Task: estimate the DFT-PBEsol result for Ta4Mo5 [P-3m1] (remark: without LO-TO splitting).
Answer: highest zone-center phonon frequency 239 cm⁻¹

Task: estimate the DFT-r2SCAN result for Os2O5 [C2/m] (remark: without LO-TO splitting).
Answer: highest zone-center phonon frequency 851 cm⁻¹

Task: estimate the SevenNet-l3i5 (machine-learned potential) result for NbAlPb2O6 [I4/m] (remark: without LO-TO splitting).
Answer: highest zone-center phonon frequency 782 cm⁻¹

Q: What does DFT-r2SCAN give for K2PtS2 [Immm] (+1% biaxial strain in the (010) plane) (remark: without LO-TO splitting)?
A: The highest zone-center phonon frequency is 349 cm⁻¹.

Task: estimate the DFT-r2SCAN result for Ta3Cd [Cmmm] (remark: without LO-TO splitting).
Answer: highest zone-center phonon frequency 164 cm⁻¹

Task: estimate the PET-OMAD-S (machine-learned potential) result for Ag5Al [P4/mmm] (remark: without LO-TO splitting).
Answer: highest zone-center phonon frequency 250 cm⁻¹

Q: What does DFT-PBEsol give for MgSeO4 [Cmcm] (remark: without LO-TO splitting)?
A: The highest zone-center phonon frequency is 933 cm⁻¹.

Q: What does DFT-PBEsol give for ordered GaAs0.4Sb0.6 [Imm2] (remark: without LO-TO splitting)?
A: The highest zone-center phonon frequency is 251 cm⁻¹.

Task: estimate the DFT-r2SCAN result for CsHS [P21/m] (with the lattice vectors of CsHSe) (remark: without LO-TO splitting).
Answer: highest zone-center phonon frequency 2659 cm⁻¹

Q: What does DFT-HSE06 give for Al2Li2SSe3 [C2] (remark: without LO-TO splitting)?
A: The highest zone-center phonon frequency is 419 cm⁻¹.

Task: estimate the PET-OMat-S (machine-learned potential) result for La2AsTe [R-3m] (remark: without LO-TO splitting).
Answer: highest zone-center phonon frequency 166 cm⁻¹

Task: estimate the DFT-PBEsol result for Cd2Zn3S4Se [I-4m2] (on the lattice of Mg2Zn3S4Se) (remark: without LO-TO splitting).
Answer: highest zone-center phonon frequency 325 cm⁻¹

Q: What does DFT-PBEsol give for ordered Ge0.125Si0.875 [Amm2] (remark: without LO-TO splitting)?
A: The highest zone-center phonon frequency is 500 cm⁻¹.

Task: estimate the PET-OMat-S (machine-learned potential) result for LaRbKSbSe4 [P2/m] (remark: without LO-TO splitting).
Answer: highest zone-center phonon frequency 169 cm⁻¹

Q: What does DFT-r2SCAN give for La2Au4Zn2GaSn [C222] (remark: without LO-TO splitting)?
A: The highest zone-center phonon frequency is 188 cm⁻¹.

Task: estimate the EAM (force field) result for Cu2AgPd3 [P-3m1] (remark: without LO-TO splitting).
Answer: highest zone-center phonon frequency 234 cm⁻¹

Q: What does DFT-r2SCAN give for Ru5Ni [P-6m2] (+2.4% uniaxial strain along [1-100]) (remark: without LO-TO splitting)?
A: The highest zone-center phonon frequency is 268 cm⁻¹.

Q: What does vdW-DF3-opt1 give for ZnCuGe [F-43m] (with the lattice vectors of AuZnGe) (remark: without LO-TO splitting)?
A: The highest zone-center phonon frequency is 131 cm⁻¹.

Task: estimate the DFT-r2SCAN result for TlAl2Ir3Mn3Ta3 [Imm2] (remark: without LO-TO splitting).
Answer: highest zone-center phonon frequency 326 cm⁻¹

Task: estimate the DFT-HSE06 result for TiAg2BeS4 [I-42m] (uniaxially strained by -3% along [100], zero transverse strain) (remark: without LO-TO splitting).
Answer: highest zone-center phonon frequency 510 cm⁻¹

Q: What does DFT-HSE06 give for CdPb4Se2Te3 [R3m] (remark: without LO-TO splitting)?
A: The highest zone-center phonon frequency is 141 cm⁻¹.

Q: What does DFT-HSE06 give for La3As2O [Immm] (remark: without LO-TO splitting)?
A: The highest zone-center phonon frequency is 217 cm⁻¹.

Q: What does PET-OMAD-S (machine-learned potential) give for ZnIrMo [P4mm] (remark: without LO-TO splitting)?
A: The highest zone-center phonon frequency is 256 cm⁻¹.

Task: estimate the DFT-PBEsol result for In5NP4 [R3m] (+1.5% [0001] uniaxial strain) (remark: without LO-TO splitting).
Answer: highest zone-center phonon frequency 484 cm⁻¹